## (100) copper disulfide surface (Pnma)
r2SCAN+rVV10 results
work function: 5.31 eV

## (107) Al₂GaIr₄ surface (I4/mmm)
r²SCAN results
work function: 5.14 eV

## (110) CdCoTb₄ surface (F4̄3m), spin-restricted
r²SCAN results
work function: 3.25 eV

## (100) NiPd₂Zn surface (Fm3̄m)
r²SCAN results
work function: 4.50 eV

## (0001) antimony arsenide surface (R3̄m)
r2SCAN+D4 results
work function: 4.19 eV

## (011̄1) H₆SrTh₂ surface (P3̄m1)
r²SCAN results
work function: 2.41 eV

## TaFe3 (Cmcm), (110) surface
r²SCAN results
work function: 4.14 eV

## ZnSn2Sb2 (I41/amd), (112) surface
r2SCAN+rVV10 results
work function: 4.83 eV

## (100) FeSi-type GaPt surface
r²SCAN results
work function: 4.62 eV

## (112̄0) Hf₂Ru₃V surface (P3̄m1)
r²SCAN results
work function: 4.28 eV

## Mn3CuPo4 (I-42m), (102) surface, no spin
r²SCAN results
work function: 4.94 eV

## Mg3Co2Ru (P-3m1), (11-21) surface
r²SCAN results
work function: 3.71 eV

## Fe9Co4 (I4/m), (510) surface
r²SCAN results
work function: 4.92 eV

## (151) IrMn₂ surface (Cmmm)
r²SCAN results
work function: 4.48 eV

## (31̄2̄1) Fe₆Mn₂Ta surface (R3̄)
r²SCAN results
work function: 3.90 eV

## (112̄2) Nb₃Te₆Ti surface (P6₃22)
r2SCAN+rVV10 results
work function: 4.60 eV

## (101̄4) AlC₂Tc surface (P6₃/mmc)
r²SCAN results
work function: 4.50 eV

## MnFe5 (P63mc), (21-30) surface
r²SCAN results
work function: 3.97 eV

## (110) titanium monohydride surface (Fm3̄m)
r²SCAN results
work function: 3.23 eV

## (101̄3) MnRu₃ surface (P6₃/mmc)
r²SCAN results
work function: 4.39 eV

## (105) Ni₄Pd surface (I4/mmm)
r2SCAN+rVV10 results
work function: 4.89 eV

## La2Pd17 (R-3m), (01-12) surface
r²SCAN results
work function: 4.63 eV

## (010) Nb₃Ni₂Si₃ surface (Cmcm), spin-restricted
r²SCAN results
work function: 4.48 eV

## CrGa (Pnma), (100) surface
r²SCAN results
work function: 4.36 eV

## Mn3Fe (P4/mmm), (211) surface
r²SCAN results
work function: 4.28 eV

## Mo3Fe10Al20Si6 (I4/mmm), (001) surface
r²SCAN results
work function: 3.42 eV

## MnNi2 (I4/mmm), (102) surface
r²SCAN results
work function: 4.63 eV

## (112) Al₂MnRh surface (I4/mmm)
GGA-PBEsol results
work function: 4.71 eV

## (110) rutile niobium dioxide surface
r²SCAN results
work function: 3.85 eV

## BaFe2Ge2 (I4/mmm), (105) surface
r²SCAN results
work function: 3.07 eV

## (511) Cu₂OsZn₃ surface (Cmmm)
r²SCAN results
work function: 4.66 eV

## (111) BMnW surface (Fmmm)
r²SCAN results
work function: 4.13 eV